Calculated properties

Fe₂BiTlO₅ (P4/mmm)
functional: r2SCAN+rVV10
maximum on-site magnetic moment: 3.56 μ_B
magnetic polarization J: 0.00 T
energy gain of the FM state over the most stable alternative spin configuration: -388.3 meV per magnetic atom

Cu₂CaSi₂ (I4/mmm)
functional: r²SCAN
shear modulus μ: 61 GPa
Young's modulus: 152 GPa

Eu4Be3Ge3F2 (R3m)
functional: r²SCAN
shear modulus μ: 52.9 GPa
Young's modulus: 125 GPa

rock-salt NaBr (Fm3̄m)
functional: r2SCAN0
net magnetic moment μ: 0.00 μ_B/atom